Calculated properties

- Nb5GeB2 (I4/mcm), spin-orbit: if heavy: r²SCAN with the coupling to phonons linear specific heat coefficient γ_el (r2SCAN, incl. any SOC correction) 8.51 mJ/(mol K²)
- AlTi4N3 (P63/mmc), double counting: following, bands: r2scan, kelvin: 600, wavelength: 5000: r²SCAN+DMFT at 600 K with no U on the anions paramagnetic gap from the DMFT optics calculation 0.0 eV, reflectivity at 5000 nm (DMFT) 74 %, α_DMFT(λ = 5000 nm) 17.0 per μm, DMFT optical spectral weight below 0.5 eV relative to band theory 105 %, share of incident solar energy absorbed by a flat surface in DMFT 39.5 %, T_vis of a 10 nm metal film from DMFT 28 %; vs measured: AlTi4N3 (P63/mmc): band gap 0 eV (a metal, no gap)
- Mg4FeRh5 (P4/mmm): r2SCAN total magnetic moment per atom 0.46 μB per atom
- K3SbS3 (P213): r2SCAN volumetric mass density 2.60 g/cm^3, E_hull (compound itself excluded from the hull) -108 meV atom⁻¹, cohesive energy E_c 3.16 eV/atom
- defect chalcopyrite mercury gallium sulfide, (102) surface plane: r2SCAN surface energy per unit area 0.51 J/m2
- CaHoV2O6 (Pc): HSE06, on the structure from r²SCAN+U high-frequency dielectric constant 5.54
- orthorhombic Ba2ZnAs2 (Ibam): ensemble Monte Carlo (on r²SCAN's valleys corrected by HSE06) average electron transit velocity for the first 50 nm traveled in a 100 kV/cm field 0.42 10⁷ cm/s, electron drift velocity at 100 kV/cm 0.42 10⁷ cm/s
- lanarkite-type Pb2O(SeO4): r2SCAN bulk modulus K 43 GPa
- cubic Mn3Co8Si5 (Pm-3m), (221) surface plane: r2SCAN surface energy per unit area 2.58 J/m2
- tetragonal PbTe2 (I4/mcm): r²SCAN+rVV10 bulk modulus K 44 GPa
- tetragonal BiIn4Te3 (I4/mmm): r²SCAN+rVV10 bulk modulus K 50 GPa
- Cu2ZnGeTe2S2 (C2), temperature: 300, mass of: S, mass: 79.0: Boltzmann equation in r²SCAN+rVV10, with S's mass set to 79 average lattice thermal conductivity at room temperature (BTE, r2SCAN) with the atomic mass of one element changed 6.17 W m-1 K-1, largest principal value of the r2SCAN BTE lattice thermal conductivity tensor at room temperature with the mass of one element artificially altered 6.42 W m-1 K-1, r2SCAN BTE phonon thermal conductivity κ_ph in the direction of poorest heat conduction at room temperature, with one element assigned a different mass 5.93 W m-1 K-1, ratio of κ_ph along the most conductive direction to that along the least conductive at room temperature with one element assigned a different mass (Boltzmann transport, r²SCAN meta-GGA) 1.08, mean phonon thermal conductivity of the isotopically pure crystal at room temperature from the Boltzmann transport equation in r2SCAN, with the mass of one element altered 6.25 W m-1 K-1, mean relative phonon linewidth at room temperature (BTE, r2SCAN, one element's mass changed) 1.69 %
- TbVO4 (I41/amd): r2SCAN r2SCAN Boltzmann-transport lattice thermal conductivity κ_l along the best-conducting direction at room temperature 10.03 W m-1 K-1
- antiperovskite Co3SnC: OFR2 volume per atom 11.1 Å3/atom
- CrB-type ZrAl (Cmcm): G0W0@r²SCAN inelastic lifetime τ of 2 eV electrons in the G0W0 approximation 6.3 fs, hot-electron inelastic mean free path at 2 eV calculated with G0W0 2.6 nm, hot-electron inelastic mean free path at 5 eV calculated with G0W0 0.8 nm, quasihole lifetime at 2 eV from one-shot GW 3.4 fs, G0W0 hole inelastic mean free path at 2 eV 1.3 nm
- monoclinic Ag2NiF6 (P21/c): r2SCAN bulk modulus K 75 GPa
- hexagonal BaSr2Y6O12 (P-6): r²SCAN, quasi-harmonic to first order r²SCAN orientation-averaged coefficient of linear thermal expansion at room temperature 9.8 ppm/°C, mean linear CTE (300–1000 K, r2SCAN) 10.8 ppm/°C, r2SCAN-calculated mean Grüneisen constant at room temperature 1.50, r2SCAN thermal pressure coefficient at room temperature 3.46 MPa/K
- monoclinic RbMo3Br7 (Cc): r²SCAN+U+rVV10 total magnetic moment per atom 0.00 μB per atom
- Ga2AlN3 (Cmc21), temperature: 300, grain: 20, mass of: Al, mass: 69.7: Boltzmann equation in r²SCAN, with Al's mass set to 69.7 coherence fraction κ_C/(κ_P + κ_C) at room temperature from r2SCAN BTE calculations with one element's mass modified 0.16 %, four-phonon contribution to the total scattering rate of heat-carrying phonons at room temperature with one element's mass modified (BTE, r2SCAN) 5.3 %, phonon mean free path at 50% cumulative lattice thermal conductivity at room temperature (BTE, r2SCAN, one element's mass changed) 390.1 nm, κ_ph,a (300 K, r2SCAN BTE, modified mass for one atomic species) 185.97 W m-1 K-1, phonon thermal conductivity along the b axis at room temperature from r²SCAN Boltzmann transport calculations with the mass of one atomic species modified 202.98 W m-1 K-1, κ_ph ∥ c (300 K, phonon BTE, DFT-r2SCAN, modified mass for one element) 209.84 W m-1 K-1
- tetragonal La2ReO5 (I4/m): Meep, on r²SCAN+rVV10 with the gap of HSE06 metalens zone efficiency at 532 nm 44.6 %
- monoclinic Nd3Rh7Sb4 (C2/m): r2SCAN ΔH_f -0.81 eV/atom
- tetragonal BaSrZnWO6 (I-4): r2SCAN total magnetic moment per atom 0.00 μB per atom
- orthorhombic Ti2ZnN (Cmcm): isotropic Eliashberg theory in r²SCAN r2SCAN-based isotropic Migdal–Eliashberg critical temperature corrected for spin-orbit interaction where applicable 0.9 K
- tetragonal LaZn9Al2 (I41/amd): r2SCAN total magnetic moment per atom 0.00 μB per atom